[r2SCAN+U] Li2 Ni2 O6 Te1 in C2/m: volume per atom = 10.2 A^3/atom
[HSE06] Bi₂SnTe₄ (bismuth tin telluride) in R3̄m: formation energy from the elements = -0.27 eV atom⁻¹ [measured: formation enthalpy -170.5 kJ/mol, or -0.2524 eV/atom (298 K, EMF)]
[r2SCAN+rVV10] Cs2SrCaBi2 in Pccm: density = 4.80 g/cm³, formation energy ΔEcp relative to the most competing phases = 3 meV/atom, cohesive energy per atom = 2.71 eV atom⁻¹
[r²SCAN] FeRuO₄ (iron ruthenium oxide) in P2/c: formation energy from the elements = -1.34 eV atom⁻¹
[PBE] Gd-Mg-Au compound Gd₂Mg₃Au₅ in I4/m: largest atom-resolved magnetic moment = 6.96 μ_B, magnetization = 0.80 T, absolute DOS spin polarization at EF = 0.0 %, energy change from FM to the most stable non-FM ordering = 0.0 meV per magnetic atom
[G0W0 with the Bethe-Salpeter equation (from r2SCAN)] CsGeH3 in P21/m: lowest direct exciton energy (G0W0+BSE) = 3.97 eV, calculated exciton binding energy included in the optical gap = 0.69 eV
[r2SCAN+U] Cr3F7 in C2/m: formation energy from the elements = -2.81 eV atom⁻¹
[PBE] C2 Hf2 Nb2 Te3 in P6̄m2: calculated energy band gap = 0.00 eV
[r²SCAN] MnCrS₂ (manganese chromium sulfide) in P4̄m2: total magnetic moment per atom = 0.25 Bohr magnetons per atom
[optB86b-vdW] SiNF in Pca21: exfoliation energy = 20.5 meV Å⁻²
[HSE06] Cl1 Li1 O3 in Pmn2₁: calculated minimum direct energy gap = 5.36 eV
[r²SCAN] NiRuBe2 in Fm-3m: compression modulus = 216 GPa
[r²SCAN] Cl1 N1 Th1 in P4/nmm: compression modulus = 89 GPa
[r2SCAN+rVV10] PtTaTe₅ (platinum tantalum telluride) in Cmcm: volume per atom = 28.2 A^3/atom
[r²SCAN] La1 O6 Ra2 Sb1 in Fm3̄m: total magnetic moment per atom = 0.00 Bohr magnetons per atom
[HSE06] tetragonal TlSe: calculated energy band gap = 0.88 eV [measured: band gap 0.74 eV (298 K)]